First-principles data

Crystal & System & Method & Remark & In-plane stress along the cell's 5.39 Å edge (of the equally strained bulk crystal, positive if tensile) [GPa] & In-plane stress perpendicular to the cell's 5.39 Å edge (of the equally strained bulk crystal, positive if tensile) [GPa] & In-plane shear stress magnitude along the cell's 5.39 Å edge (of the equally strained bulk crystal) [GPa] & Surface stress along the cell's 5.39 Å edge (positive if tensile) [N/m] & Surface stress perpendicular to the cell's 5.39 Å edge (positive if tensile) [N/m] & Magnitude of the shear surface stress along the cell's 5.39 Å edge [N/m] \\
\hline
isolated slab with 6 metal-atom layers built from bulk antipolar Pbca Hf0.5Zr0.5O2 in the (001) orientation & (hkl) in the 10.0 × 5.2 × 5.1 Å cell setting, Hf/Zr ordered in alternate planes, in-plane εxx = εyy = +3%, no adsorbates & r2SCAN+rVV10 & not checked against measurements & 14.53 & 13.25 & 0.01 & -3.85 & -3.99 & 0.01 \\